Simulation summary

gaseous SiCl2(NEt2), name: dichloro(diethylamido)silicon | r2SCAN-D4//ωB97X-D3(BJ) (remark: not checked against measurements) | IP_vert 7.54 eV | adiabatic ionization potential 6.60 eV | vertical EA 0.93 eV | adiabatic EA 2.06 eV | vertical electron detachment energy of the anion 3.01 eV
gaseous ZnHI, name: hydridoiodozinc | ωB97M-V//ωB97X-D3(BJ) (remark: not checked against measurements) | IP_vert 9.65 eV | adiabatic ionization potential 9.50 eV | adiabatic EA 0.49 eV
gaseous ZrCl4(CO), name: carbonyltetrachlorozirconium | ωB97M-V//ωB97X-D3(BJ) (remark: not checked against measurements) | IP_vert 11.59 eV | adiabatic ionization potential 10.59 eV | vertical EA 1.30 eV | adiabatic EA 2.02 eV | vertical electron detachment energy of the anion 2.80 eV
gaseous IrH(CO), name: carbonylhydridoiridium | r2SCAN-D4//ωB97X-D3(BJ) (remark: not checked against measurements) | IP_vert 8.38 eV | adiabatic ionization potential 8.38 eV | vertical EA 1.14 eV | vertical electron detachment energy of the anion 2.67 eV
gaseous ReBr2, name: rhenium dibromide | CCSD(T)//ωB97X-D3(BJ) (remark: not checked against measurements) | IP_vert 9.05 eV | adiabatic ionization potential 8.79 eV | vertical EA 2.28 eV | adiabatic EA 2.30 eV | vertical electron detachment energy of the anion 2.31 eV
gaseous ZnH(SH), name: hydrido(sulfanyl)zinc | PBE0-D3(BJ)//ωB97X-D3(BJ) (remark: not checked against measurements) | IP_vert 9.67 eV | adiabatic ionization potential 9.52 eV | adiabatic EA 0.19 eV | vertical electron detachment energy of the anion 1.07 eV
gaseous HfF3Cl, name: chlorotrifluorohafnium | ωB97M-V//ωB97X-D3(BJ) (remark: not checked against measurements) | IP_vert 12.64 eV | adiabatic ionization potential 12.06 eV | adiabatic EA 0.62 eV | vertical electron detachment energy of the anion 2.22 eV
gaseous ZrCl2(NEtMe), name: dichloro(ethylmethylamido)zirconium | ωB97M-V//ωB97X-D3(BJ) (remark: not checked against measurements) | IP_vert 6.89 eV | adiabatic ionisation potential (AIP) for forming the rearranged cation 6.59 eV | vertical EA 0.71 eV | adiabatic EA 0.82 eV | vertical electron detachment energy of the anion 0.86 eV
gaseous AlH2(OSiMe3), name: dihydrido(trimethylsiloxo)aluminium | CCSD(T)//ωB97X-D3(BJ) (remark: not checked against measurements) | IP_vert 10.25 eV | adiabatic ionization potential 9.22 eV | adiabatic EA 0.25 eV | vertical electron detachment energy of the anion 1.16 eV
gaseous SnMe3(dmae), name: (2-dimethylaminoethoxo)trimethyltin | PBE0-D3(BJ)//ωB97X-D3(BJ) (remark: not checked against measurements) | IP_vert 7.98 eV | adiabatic ionization potential 6.95 eV
gaseous Ru(OH)4, name: tetrahydroxoruthenium | ωB97M-V//ωB97X-D3(BJ) (remark: not checked against measurements) | IP_vert 9.34 eV | adiabatic ionization potential 8.83 eV | vertical EA 0.47 eV | adiabatic EA 2.57 eV | vertical electron detachment energy of the anion 3.27 eV
gaseous NiCl, name: nickel monochloride | ωB97M-V//ωB97X-D3(BJ) (remark: not checked against measurements; an electronic state is unsure; not a one-electron transition, so may not be a spectrum's first strong band) | IP_vert 9.26 eV | vertical EA 1.29 eV
gaseous MoF5Cl, name: chloropentafluoromolybdenum | CCSD(T)//ωB97X-D3(BJ) (remark: not checked against measurements) | IP_vert 12.81 eV | adiabatic ionization potential 11.52 eV
gaseous ZrCl2(OiPr), name: dichloro(isopropoxo)zirconium | PBE0-D3(BJ)//ωB97X-D3(BJ) (remark: not checked against measurements) | IP_vert 7.23 eV | adiabatic ionization potential 6.94 eV | vertical EA 0.71 eV | adiabatic EA 0.78 eV | vertical electron detachment energy of the anion 0.85 eV
gaseous ScI2, name: scandium diiodide | ωB97M-V//ωB97X-D3(BJ) (remark: not checked against measurements; unsure, as CCSD(T) disagrees) | IP_vert 7.59 eV | adiabatic ionization potential 7.21 eV
gaseous TiF4, name: titanium tetrafluoride | B2GP-PLYP-D3(BJ)//ωB97X-D3(BJ) | IP_vert 15.38 eV